We ran SevenNet-0 (machine-learned potential) on Ga2Al3O8 (space group C2/m) (+1% biaxial strain in the (010) plane) and found that its E_strain is 1.889 meV atom⁻¹ and its average in-plane stress (tensile positive) is 2.968 GPa.
We ran PET-MAD-S 1.6 (machine-learned potential) on Sr₂RuGa (space group R3m) (under biaxial strain of -0.75% in the (0001) plane) and found that its E_strain is 1.106 meV atom⁻¹ and its average in-plane stress (tensile positive) is -0.771 GPa.
We ran r2SCAN+D3(BJ) on WSTe (space group R3m) (+2% biaxial (0001) strain at constant perpendicular cell length) and found that its E_strain is 11.68 meV atom⁻¹ and its average in-plane stress (tensile positive) is 4.164 GPa.
When cubic CsYbCl₃ (under uniaxial strain of +1.6% in the [110] direction) is calculated with SG4 (remark: 4f levels left out), the E_strain is 0.765 meV atom⁻¹ and the uniaxial stress (tension positive) is 0.553 GPa.
When PbCd₃S₄ (space group Cm) (under biaxial strain of +1% in the (100) plane) is calculated with r2SCAN meta-GGA, the E_strain is 1.203 meV atom⁻¹ and the average in-plane stress (tensile positive) is 0.729 GPa.
When Zr₂CoNi (space group P2₁/m) (under biaxial strain of -0.5% in the (001) plane) is calculated with MACE-MPA-0 (machine-learned potential), the E_strain is 0.337 meV atom⁻¹ and the average in-plane stress (tensile positive) is -0.663 GPa.
We ran DFT (PBEsol) on half-Heusler TiPtGe (space group F4̄3m) (under biaxial strain of +1.5% in the (110) plane) and found that its E_strain is 6.495 meV atom⁻¹ and its average in-plane stress (tensile positive) is 3.913 GPa.
When ordered Mg₀.₇₅Zn₀.₂₅O (space group P3m1) (under biaxial strain of +1.5% in the (0001) plane) is calculated with PET-OMat-S (machine-learned potential), the E_strain is 3.805 meV atom⁻¹ and the average in-plane stress (tensile positive) is 3.251 GPa.